Computed values

Formula, Case, Theory, Remark, Formation energy at the most stable site (charge +1) [eV], "Formation energy at the most stable site (charge -1, counting only the hydride at -1) [eV]"
H interstitial in low-density amorphous InGaZnO₄ (5.24 g/cm³), "168-atom sample no. 7, Fermi level at the conduction band minimum, against ½H2", r²SCAN, a learned potential made the glass; not checked against measurements, -1.20, 0.63